DFT results

SiCl4* on Si-terminated tetragonal WSi2(112) with Br* preadsorbed at 6.4 nm⁻², cell cross-section 1.24 nm^2 by RPBE//rev-vdW-DF2 (remark: the same calculation in rev-vdW-DF2 missed its lab check on clean surfaces; the surface itself rearranges; the layer rearranges into a lower form than its reference; the layer has a lower arrangement that the search missed) → ΔE_ads (negative for stable adsorption) 0.14 eV, shift in adsorption energy vs. the clean surface (positive if weaker) -0.09 eV
monoclinic HfO2(-111) hydroxylated to 2.3 bridged and 2.3 terminal OH groups/nm², N atom (in C12H30N4W; bonded to C and W, and to Hf of the surface) of reacted W(NtBu)2(NMe2)2 (turned into C12H31N4OW (with OH from the slab, on Hf and O)), adsorbed at a surface density of 0.57 × 10¹⁴ per cm² by r²SCAN on r²SCAN+rVV10 geometries (remark: other products may be lower) → ground-state QTAIM charge of N -1.24 e, final-state partial charge on N from Bader analysis, including the charge of the core hole -1.17 e, adsorbate Bader electron gain in the core-hole state (overstates charge transfer) 0.27
reaction AlH2(Cp)* → AlH(Cp)* + H* on Al/Cu-terminated θ-CuAl2(101) by harmonic transition-state theory on optB88-vdW//rev-vdW-DF2 (remark: the same calculation in rev-vdW-DF2 missed its lab check on barriers; an earlier saddle may be higher) → log10 of the forward rate coefficient in s⁻¹ at 200 °C 10.6, log10 of the forward rate coefficient in s⁻¹ at 300 °C 10.8, log10 of the forward rate coefficient in s⁻¹ at 400 °C 11.0, log10 kb (s⁻¹ per site, unit coverages) at 300 °C 9.0, base-10 logarithm of the reactive sticking coefficient at 300 °C 0.0
amorphous In-Zn oxide (In:Zn = 1:5), O atom (of a hydroxyl; neighbours Zn at 2.01 Å (which has 4 O), Zn at 2.14 Å (4 O), In at 2.49 Å (6 O); H at 0.976 Å; 0.98 Å from the defect) at interstitial H (charge +1; as a hydroxyl; nearest metals Zn at 2.4 Å, Zn at 2.4 Å, Zn at 2.6 Å, Zn at 2.6 Å and In at 2.7 Å), 1 eV broadening, energy scale calibrated to ZnO's measured peak by LAK with a full core hole on r²SCAN geometries (remark: not checked against measurements; a learned potential made the glass) → O K-edge XAS peak cross-section (1st of 2 peaks) 1.73 Mb, O K-edge XAS peak cross-section (peak 2 of 2) 0.40 Mb